* Cmcm BaPd(111) contact on Pnma MoO3(100): r²SCAN+rVV10 with HSE06 band edges (remark: this method failed a lab check: a barrier's change between two metals on one substrate) Schottky barrier Φ_n 0.18 eV, Schottky barrier Φ_p 3.03 eV
* NbZn3 on AlGaN2(0001): r²SCAN with HSE06 band edges (remark: this method failed its lab check) Schottky barrier Φ_n 2.06 eV, Schottky barrier Φ_p 2.13 eV
* amorphous La0.9Al0.1O1.5 on 3C-SiC: r²SCAN with hybrid band edges (remark: a learned potential made the glass; this method failed its lab check) conduction-edge offset (barrier for electrons) 2.943 eV, valence-edge offset (barrier for holes) 0.115 eV
* I4/mmm MoSi2(001) contact on P3221 CaIr2P2(10-10): r²SCAN+rVV10 with HSE06 band edges (remark: this method failed a lab check: a barrier's change between two metals on one substrate) Schottky barrier Φ_n 0.44 eV, Schottky barrier Φ_p 0.23 eV